DFT results

alpha-Al2O3 [R-3c], Re on Al's site, net spin 1 μB at charge +3 and 2 μB at charge +2; DD-r2SCAN (remark: the carrier changes its orbital on the way; such barriers missed their lab check, and real ones can be far lower); Marcus activation energy for hole capture by the defect in charge state +2: 0.07 eV
zinc-blende GaP, substitutional Sn on the P site (SnP), net magnetization 2 μB (q = +1), 1 μB (q = 0); DD-r2SCAN (remark: the spin is unsure; such barriers missed their lab check, and real ones can be far lower); Marcus activation energy for hole capture by the defect in charge state 0: 0.01 eV
wurtzite GaN [P63mc], Li on Ga's site next to Mg on Ga's site, net spin 2 μB at charge -1 and 1 μB at charge -2; HISS (remark: the pair isn't bound at some charges; such barriers missed their lab check, and real ones can be far lower); Marcus barrier for electron capture in charge state -1: 0.96 eV; Marcus activation energy for hole capture by the defect in charge state -2: 0.09 eV
baddeleyite-type HfO2, C-La pair (CO–LaHf), O site surrounded by 3 Hf atoms averaging 2.08 Å away, m_tot(q = +3) = 0 μB, m_tot(q = +2) = 1 μB; HISS (remark: it has rearranged away from the named sites; such barriers missed their lab check, and real ones can be far lower); Marcus barrier for electron capture in charge state +3: 0.35 eV
cubic Y2O3 [Ia-3], vanadium (V, which isn't a vacancy) on Y's site, on the Y site with 6 O neighbours at a mean 2.28 Å, net spin 1 μB at charge +3 and 0 μB at charge +2; HSE (remark: the host also self-traps holes; from an extrapolated curve; such barriers missed their lab check, and real ones can be far lower); Marcus activation energy for hole capture by the defect in charge state +2: 0.19 eV
α-Ge, B–vacancy pair (BGe–VGe), net magnetization 1 μB (q = 0), 0 μB (q = -1); HSE (remark: the spin is unsure; the pair isn't bound at some charges; such barriers missed their lab check, and real ones can be far lower); Marcus activation energy for hole capture by the defect in charge state -1: 0.00 eV
4H-SiC, S-C pair (S_C–C_i), at the k site of the C sublattice, magnetization 1 μB (charge state +3) and 0 μB (charge state +2), metastable geometry in charge state +2; DD-r2SCAN (remark: the pair isn't bound at some charges; other motions may carry the capture; such barriers missed their lab check, and real ones can be far lower); Marcus barrier for electron capture in charge state +3: 1.11 eV
wurtzite AlN, Zn-vacancy pair (ZnAl–VN), net magnetization 0 μB (q = +2), 1 μB (q = +1); HISS (remark: such barriers missed their lab check, and real ones can be far lower); Marcus barrier for electron capture in charge state +2: 2.36 eV; classical hole capture barrier at charge +1 from the configuration coordinate diagram: 0.11 eV; Marcus activation energy for hole capture by the defect in charge state +1: 0.08 eV
A-La2O3, substitutional C on the O site (CO), net magnetization 2 μB (q = +2), 1 μB (q = +1); r²SCAN (remark: one charge is never the lowest (negative U); such barriers missed their lab check, and real ones can be far lower); Marcus barrier for electron capture in charge state +2: 0.25 eV
sphalerite (ZnS), S on the Zn site (SZn), net magnetization 1 μB (q = +1), 0 μB (q = 0); HISS (remark: other motions may carry the capture; the carrier changes its orbital on the way; such barriers missed their lab check, and real ones can be far lower); Marcus barrier for electron capture in charge state +1: 2.22 eV
anatase TiO2, substitutional Mg on the Ti site (MgTi), net magnetization 1 μB (q = -1), 0 μB (q = -2); DD-r2SCAN (remark: one charge is never the lowest (negative U); from an extrapolated curve; such barriers missed their lab check, and real ones can be far lower); Marcus barrier for electron capture in charge state -1: 0.32 eV
diamond (C), O–vacancy pair (OC–VC), net magnetization 2 μB (q = 0), 3 μB (q = -1); DD-r2SCAN (remark: the spin is unsure; other motions may carry the capture; the carrier changes its orbital on the way; such barriers missed their lab check, and real ones can be far lower); Marcus barrier for electron capture in charge state 0: 0.43 eV; Marcus activation energy for hole capture by the defect in charge state -1: 0.58 eV
cassiterite (SnO2), O vacancy (VO), net magnetization 1 μB (q = +1), 0 μB (q = 0); r²SCAN (remark: from an extrapolated curve; such barriers missed their lab check, and real ones can be far lower); Marcus barrier for electron capture in charge state +1: 0.08 eV; Marcus activation energy for hole capture by the defect in charge state 0: 0.21 eV
cubic GaAs, vacancy-H pair (V_As–H_i), net moment 0 μB in the 0 state and 1 μB in the -1 state, metastable atomic configuration in the 0 and -1 states; DD-r2SCAN (remark: one charge is never the lowest (negative U); other motions may carry the capture; from an extrapolated curve; such barriers missed their lab check, and real ones can be far lower); Marcus activation energy for hole capture by the defect in charge state -1: 0.32 eV
B1 MgO, substitutional Ti on the Mg site (TiMg), net magnetization 1 μB (q = +1), 2 μB (q = 0); DD-r2SCAN (remark: the carrier changes its orbital on the way; such barriers missed their lab check, and real ones can be far lower); Marcus barrier for electron capture in charge state +1: 0.32 eV
monoclinic ZrO2, C interstitial (C_i), total spin moment of 1 μB in the +3 charge state and 0 μB in the +2 charge state, with a metastable structure in the +3 charge state; r²SCAN (remark: one charge is never the lowest (negative U); from an extrapolated curve; such barriers missed their lab check, and real ones can be far lower); Marcus barrier for electron capture in charge state +3: 1.35 eV
bixbyite In2O3 [Ia-3], As on O's site, net spin 1 μB at charge +2 and 0 μB at charge +1; HISS (remark: it has rearranged away from the named sites; one charge is never the lowest (negative U); the host also self-traps holes; such barriers missed their lab check, and real ones can be far lower); Marcus activation energy for hole capture by the defect in charge state +1: 0.33 eV
zinc-blende BAs, As on the B site (AsB), net magnetization 1 μB (q = +1), 0 μB (q = 0); r²SCAN (remark: such barriers missed their lab check, and real ones can be far lower); Marcus barrier for electron capture in charge state +1: 0.80 eV
diamond cubic Si, C-C pair (CSi–CSi), net magnetization 0 μB (q = 0), 1 μB (q = -1); DD-r2SCAN (remark: the spin is unsure; may be a broken-symmetry spin state; the pair isn't bound at some charges; other motions may carry the capture; such barriers missed their lab check, and real ones can be far lower); Marcus barrier for electron capture in charge state 0: 0.78 eV
zinc-blende ZnSe [F-43m], Ge on Zn's site, net spin 0 μB at charge +2 and 1 μB at charge +1; HSE (remark: such barriers missed their lab check, and real ones can be far lower); Marcus barrier for electron capture in charge state +2: 0.23 eV; classical hole capture barrier at charge +1 from the configuration coordinate diagram: 0.19 eV; Marcus activation energy for hole capture by the defect in charge state +1: 0.14 eV